α-cristobalite SiO2 (101) with silanol number αOH = 4.9 nm⁻² (single silanols), C atom (in C8H19HfN2; bonded to 2 H, N and C; one of 3 alike) of the adsorbed product of the step O-Hf(NEt2)3* → O-Hf(NEt2)(NEtCHMe)* + HNEt2 (earlier: Hf(NEt2)4 binds at O-H and loses NEt2 as HNEt2), surface concentration Γ = 0.61 nm⁻² by PBEsol ΔSCF on r2SCAN+rVV10 geometries (remark: not checked against measurements; the product may have lower forms) => core-level C 1s binding-energy shift (relative to C bonded to 2 H, N and C in gaseous Hf(NEt2)4) 0.00 eV
adsorbate-free Mo(110), C atom (in C3H7Si; bonded to 3 H and C) of reacted Si(nPr)Cl3 (split into C3H7Si (on Mo) and 3 × Cl (on Mo)), surface concentration Γ = 0.89 nm⁻² by PBEsol ΔSCF on r2SCAN+rVV10 geometries (remark: not checked against measurements; other products may be lower; the hole is probably overscreened in this small cell; a charge-transfer final state, so the main line may lie higher) => core-level C 1s binding-energy shift (relative to C bonded to 3 H and C in gaseous Si(nPr)Cl3, after adding the adsorbate-free surface's work function) -0.87 eV
adsorbate-free Ru(0001), C atom (bonded to 3 H and N; one of 6 alike) of intact adsorbed ZrCp(NMe2)3, surface concentration Γ = 0.99 nm⁻² by r2SCAN ΔSCF on r2SCAN+rVV10 geometries (remark: not checked against measurements) => C 1s CLS vs. C bonded to 3 H and N in gaseous tris(dimethylamido)cyclopentadienylzirconium(IV), aligned to the vacuum level by adding the adsorbate-free slab's work function -0.16 eV, initial-state part of the C 1s shift (relative to C bonded to 3 H and N in gaseous ZrCp(NMe2)3, after adding the adsorbate-free surface's work function) 2.48 eV, final-state (screening) part of the C 1s shift (relative to C bonded to 3 H and N in gaseous ZrCp(NMe2)3, after adding the adsorbate-free surface's work function) -2.64 eV
C in Fd-3m, cubic, substitutional As dopant (AsC), charge +1, atom: C with 4 C at 1.52 to 1.56 Å, 2.6 Å from the defect by PBEsol ΔSCF on r2SCAN geometries (remark: such values missed their lab check) => C 1s binding energy shift with respect to the pristine bulk 0.99 eV
(0001) face of beta-Si3N4 bearing 6.0 NH2 and 6.0 NH species per square nanometre, C atom (in C10H14IrO4; bonded to O and 2 C; one of 4 alike) of the adsorbed product of the step N-H* + Ir(acac)3 → N-Ir(acac)2* + Hacac, surface concentration Γ = 0.67 nm⁻² by PBEsol ΔSCF on r2SCAN+rVV10 geometries (remark: not checked against measurements; the product may have lower forms; less sure, as electrons probably drifted into a level that the hole pulls down) => core-level C 1s binding-energy shift (relative to C bonded to O and 2 C in gaseous Ir(acac)3) -0.94 eV
F-covered Si(100)-p(2×1) with all dimers doubly occupied (one F per dimer Si), C atom (in CH3; bonded to 3 H, and to Si of the surface) of reacted AlMe3 (split into C2H6AlF (with F from the slab, on F) and CH3 (on Si)), surface concentration Γ = 0.85 nm⁻² by PBEsol ΔSCF on r2SCAN+rVV10 geometries (remark: not checked against measurements; other products may be lower) => C 1s binding energy shift relative to C bonded to 3 H and Al in gas-phase trimethylaluminum 0.39 eV
bare RuAl(110) surface, C atom (in C5H16NSi2; bonded to 3 H and Si; one of 5 alike) of reacted SiMe3(NHSiMe3) (split into C5H16NSi2 (on Ru) and CH3 (on Ru)), surface concentration Γ = 1.00 nm⁻² by r2SCAN ΔSCF on r2SCAN+rVV10 geometries (remark: not checked against measurements; other products may be lower) => core-level C 1s binding-energy shift (relative to C bonded to 3 H and Si in gaseous SiMe3(NHSiMe3), after adding the adsorbate-free surface's work function) -0.64 eV, initial-state part of the C 1s shift (relative to C bonded to 3 H and Si in gaseous SiMe3(NHSiMe3), after adding the adsorbate-free surface's work function) 1.22 eV, final-state (screening) part of the C 1s shift (relative to C bonded to 3 H and Si in gaseous SiMe3(NHSiMe3), after adding the adsorbate-free surface's work function) -1.86 eV
clean (0001)-oriented α-Al2O3 surface, C atom (bonded to 2 H, O and C) of intact adsorbed EtOH, surface concentration Γ = 0.73 nm⁻² by HSE06 ΔSCF on r2SCAN+rVV10 geometries (remark: not checked against measurements) => core-level C 1s binding-energy shift (relative to C bonded to 2 H, O and C in gaseous EtOH) 0.28 eV
bare TiN(100) surface, C atom (in C3H9Si; bonded to 3 H and Si; one of 2 alike) of reacted SiMe3Cl (split into C3H9Si (on N and Ti) and Cl (on Ti)), surface concentration Γ = 0.86 nm⁻² by r2SCAN ΔSCF on r2SCAN+rVV10 geometries (remark: not checked against measurements; other products may be lower) => vacuum-referenced C 1s binding-energy shift (work function of the adsorbate-free surface added) vs. C bonded to 3 H and Si in gas-phase trimethylsilyl chloride -2.23 eV, initial-state part of the C 1s shift (relative to C bonded to 3 H and Si in gaseous SiMe3Cl, after adding the adsorbate-free surface's work function) -0.21 eV, final-state (screening) part of the C 1s shift (relative to C bonded to 3 H and Si in gaseous SiMe3Cl, after adding the adsorbate-free surface's work function) -2.02 eV
a-HfO2 with OH coverage of 6.7 nm⁻², C atom (bonded to 2 H, C and I) of intact adsorbed EtI, surface concentration Γ = 0.84 nm⁻² by r2SCAN ΔSCF on r2SCAN+rVV10 geometries (remark: not checked against measurements; one small patch, and a learned potential made the glass) => core-level C 1s binding-energy shift (relative to C bonded to 2 H, C and I in gaseous EtI) -1.33 eV, initial-state part of the C 1s shift (relative to C bonded to 2 H, C and I in gaseous EtI) -0.05 eV, final-state (screening) part of the C 1s shift (relative to C bonded to 2 H, C and I in gaseous EtI) -1.28 eV
bare Ir(111), C atom (bonded to F and 2 C, and to Ir of the surface; one of 2 alike) of intact adsorbed hexafluorobutadiene, coverage 0.98 per nm² by r2SCAN ΔSCF on r2SCAN+rVV10 geometries (remark: not checked against measurements) => core-level C 1s binding-energy shift (relative to C bonded to 2 C and F in gaseous C4F6, after adding the adsorbate-free surface's work function) -3.31 eV, initial-state part of the C 1s shift (relative to C bonded to 2 C and F in gaseous C4F6, after adding the adsorbate-free surface's work function) 0.07 eV, final-state (screening) part of the C 1s shift (relative to C bonded to 2 C and F in gaseous C4F6, after adding the adsorbate-free surface's work function) -3.38 eV
4H-SiC, interstitial N atom (N_i), 4H polytype, charge -1, atom: C with 1 N at 1.43 Å and 3 Si at 1.84 Å, 1.4 Å from the defect by HSE06 ΔSCF on r2SCAN geometries (remark: such values missed their lab check) => C 1s core-level shift relative to the same site in the perfect crystal -0.31 eV, C 1s binding energy minus its site-averaged value in the defect-free lattice -0.28 eV
hydroxylated wurtzite ZnO(0001) (5.6 bridging OH/nm²), C atom (bonded to 3 H and C) of intact adsorbed acetic acid, surface concentration Γ = 0.92 nm⁻² by r2SCAN ΔSCF on r2SCAN+rVV10 geometries (remark: not checked against measurements; the slab has an unscreened polarization field; at best metastable, as a reacted form is lower; a bond of the surface opens) => C 1s core-level shift (CLS) from the line of C with bonds to 3 H and to C in gas-phase AcOH -3.53 eV, C 1s chemical shift in the initial-state approximation, referenced to carbon bonded to 3 H and one C in the free AcOH molecule -2.14 eV, relaxation contribution to the C 1s chemical shift, referenced to carbon bonded to 3 H and one C in the free AcOH molecule -1.39 eV